First-principles data

Q: What does DFT (r2SCAN) give for an ordered alloy formed by replacing 1 out of every 8 In atoms with B in InP (F-43m, No. 216) (cell formula In$_7$BP$_8$, SG F-43m, charge 0, shear plane (111), shear direction [11-2], other σ$_{ij}$ = 0)?
A: The length of the most stretched In–P bond at 17.5% shear strain is 2.711 Å, the length of the most stretched In–P bond at 21% shear strain is 2.735 Å, the length of the most stretched In–P bond at 24.5% shear strain is 2.764 Å, the length of the most stretched In–P bond at 28% shear strain is 2.799 Å and the length of the most stretched In–P bond at 29.8% shear strain is 2.880 Å.

Q: What does DD-PBE0 on HSE06 geometries give for the Ga-Li pair (Ga$_{\mathrm{Al}}$–Li$_{\mathrm{Al}}$) in AlN (charge +1, spin 3/2, about Cs symmetry, nucleus: N with 3 Al at 1.89 to 1.92 Å and 1 Li at 2.09 Å, with the most spin, mean of 2 alike)?
A: The isotropic hyperfine parameter A$_{iso}$ of ¹⁴N is 5.97 MHz, the dipolar hyperfine coupling T of ¹⁴N (A∥ = A$_{iso}$ + 2T) is 11.2 MHz, the ¹⁴N nuclear quadrupole coupling constant is 5.41 MHz and the spin-up minus spin-down electron count in the atom's Voronoi cell is 0.717 electrons.

Q: What does HSE06 on r2SCAN geometries give for an O atom (bonded to 3 Ga at 1.85 to 1.90 Å) in a-InGaO (In:Ga = 1:5) (non-defective cell, melt-quench realization 8) (remark: such values missed their lab check; a learned potential made the glass)?
A: The ¹⁷O quadrupole coupling constant (C_Q) is 5.52 MHz.

Task: estimate the RPBE//rev-vdW-DF2 result for the reaction Rh(C2H4)2(acac)* → Rh(C2H4)2* + acac* on Rh(111) precovered with 5.7 NH per nm² (1.57 nm² cell, acac: acetylacetonate) (remark: the barrier may be far too high, as the path may not begin at the reactant's lowest pose; any barrier to entering the layer is left out).
Answer: saddle-point energy with respect to the gaseous reactant 3.06 eV

Task: estimate the DFT-PBEsol result for Ca,W-codoped polar orthorhombic HfO$_2$ (Pca2₁) with 3.12% Ca and 3.12% W on the cation sites (zero stress, single Hf$_{30}$CaWO$_{64}$ SQS, single domain, axis 1 ∥ long axis, axis 3 ∥ P (fluorite reference)) (remark: not checked against measurements).
Answer: elastic constant C$_{44}$ 87 GPa, elastic constant C$_{55}$ 87 GPa and elastic constant C$_{66}$ 127 GPa

Q: What does DFT (r2SCAN) give for Mg substituting for Si (Mg$_{\mathrm{Si}}$) in Ni$_3$Si (Pm-3m, No. 221) (element-rich limits at μ$_i$ = μ$_i$(pure element) or where a vacancy formation energy reaches zero, other compounds neglected) (remark: not checked against measurements)?
A: The Mg impurity formation energy in the Ni-rich limit, referenced to bulk Mg is -0.09 eV and the Mg impurity formation energy in the Si-rich limit, referenced to bulk Mg is 1.65 eV.

Task: estimate the r2SCAN+rVV10+SOC result for atomic tungsten adsorbed on suspended monolayer 2H-WS$_2$ subjected to 4% equibiaxial tension (remark: the adatom has sunk in, nearly as a split interstitial; the same atoms are lower as another defect; such values missed their lab check).
Answer: ε(0/+) − E$_v$ -0.14 eV, donor ionization energy (0/+) 1.13 eV, Fermi-level position of the +1/0 charge-state transition, with the vacuum level as zero -5.82 eV, acceptor ionization energy (−/0) 1.20 eV, E$_c$ − ε(−/0) -0.21 eV and Fermi-level position of the 0/-1 charge-state transition, with the vacuum level as zero -4.47 eV

Task: estimate the DFT-PBEsol result for Ga randomly substituted for Mo in Mo (Im-3m, No. 229) (concentration of 12.0 per 100 host sites).
Answer: calculated density 10.2 g/cc and volume change relative to the perfect crystal with the same number of lattice sites (uncertainty at least 0.5 percentage points) -0.8 %